DFT results

formula	system	theory	remark	result
non-crystalline (SiO₂)₀.₉₆₉(La₂O₃)₀.₀₃₁	-	a learned potential	-	volumetric mass density 2.437 g/cm3; atomic number density ρ0 65.866 atoms/nm³; mean coordination number (CN) of cations 4.109
amorphous Hf31.9La1.7O66.4	-	r2SCAN+rVV10	a learned potential made the glass	optical relative permittivity ε_opt 4.32; static relative permittivity 21.5
amorphous FeSiB (atomic ratio Fe:Si:B = 80:6:14)	-	r2SCAN	a learned potential made the glass	density d 7.23 g/cm3
amorphous Hf64Al18Zr18 oxide	-	r2SCAN+rVV10	a learned potential made the glass; this method failed its lab check; its conductivities tend to be low	Allen–Feldman κ at 600 K 1.04 W/(m·K)
amorphous GeAsSe (atomic ratio Ge:As:Se = 19:17:64)	-	r2SCAN+rVV10	a learned potential made the glass	harmonic specific heat at 100 K 0.219 kJ/(kg K); harmonic specific heat at 150 K 0.264 kJ/(kg K); harmonic specific heat at 200 K 0.286 kJ/(kg K); harmonic specific heat at 250 K 0.298 kJ/(kg K); harmonic specific heat at 300 K 0.306 kJ/(kg K); harmonic specific heat at 400 K 0.313 kJ/(kg K)
amorphous Si24.2Sr13.6O62.1	-	r2SCAN	a learned potential made the glass	formation energy per atom -3.081 eV per atom
amorphous SrTiO3	interstitial Cu, mean over sites	HSE06	this method failed its lab check; a learned potential made the glass; the carrier often lies away from the defect	(+/0) charge transition level above the VBM 3.91 eV; (+/0) charge transition level below the CBM 0.90 eV; (0/−) charge transition level above the VBM 4.05 eV; (0/−) charge transition level below the CBM 0.76 eV; (+/−) charge transition level above the VBM 3.98 eV; (+/−) charge transition level below the CBM 0.83 eV
amorphous Al27.2Y12.8O60	-	r2SCAN+rVV10	a learned potential made the glass	density d 3.90 g/cm3
amorphous Si59Al25Ti16 oxide	-	r2SCAN	a learned potential made the glass	static relative permittivity 6.434
amorphous TeO2	missing O atom (V_O), avg. over sites	HSE06	this method missed its lab check; a learned potential made the glass; only 2 of 6 sites gave a value	vertical CTL (+2 → +1) vs. VBM 3.73 eV; vertical charge transition level below the CBM, charge +2 to +1 0.16 eV
amorphous InGeTeS (atomic ratio In:Ge:Te:S = 19:30:36:15)	-	r2SCAN+rVV10	a learned potential made the glass	volumetric mass density 5.349 g/cm3; E-modulus 30.334 GPa; mean coordination number (MCN) 3.263; mean bond length 2.718 Å; formation energy per atom -0.157 eV per atom
amorphous SiCOH (atomic ratio Si:C:O:H = 51:25:5:19, mass density 1.943 g cm⁻³)	-	r2SCAN with HSE06's shift	a learned potential made the glass; this method failed a lab check: refractive index	index of refraction at 633 nm 2.596
amorphous Sn17.4Ge7.2In5.8Zn5.8O63.8	-	r2SCAN+rVV10	a learned potential made the glass	mean Born charge of Ge 3.57 e; mean Born charge of In 3.36 e; mean Born charge of O -2.03 e; mean Born charge of Sn 4.06 e; mean Born charge of Zn 2.26 e
amorphous Si54N46 at 2.725 g/cm³	-	r2SCAN+rVV10	a learned potential made the glass	mean Born charge of N -2.84 e; mean Born charge of Si 2.42 e
amorphous Ga26.9Zn7.3In3.3Sn3.3O59.2	-	r2SCAN+rVV10	a learned potential made the glass	volumetric mass density 5.588 g/cm3; E-modulus 108.047 GPa; cation coordination number (mean) 4.701; mean bond length 1.948 Å; formation energy per atom -1.899 eV per atom
amorphous Ge21S65Te14	-	r2SCAN+rVV10	a learned potential made the glass; this method failed its lab check; its conductivities tend to be low	Allen–Feldman κ at 100 K 0.132 W/(m·K); Allen–Feldman κ at 150 K 0.146 W/(m·K); Allen–Feldman κ at 200 K 0.153 W/(m·K); Allen–Feldman κ at 250 K 0.157 W/(m·K); Allen–Feldman κ at 400 K 0.162 W/(m·K); Allen–Feldman κ at 500 K 0.163 W/(m·K)